According to r2SCAN, WO3 (tungsten trioxide) (Pmn21) has a density of 6.35 g/cm³, an energy above competing phases of 8 meV/atom and a cohesive energy of 6.43 eV/atom. When WO3 (P21/c) is measured, the density is 7.27 g/cm³ (X-ray density) and the cohesive energy is 2439.8 kJ/mol (enthalpy of atomisation at 298.15 K).

According to r2SCAN, Zr36Cd15In3N19 (P-6m2) has an energy of formation of -1.09 eV/atom.

At the r2SCAN level, a (001) slab of Sr12PbBi5PtSc5O36 (P1) (remark: may be polar) shows a surface energy of 1.16 J/m2.

According to r2SCAN, a (011) slab of OsBeSi (Ama2) (remark: may be polar) has a surface energy of 2.55 J/m2.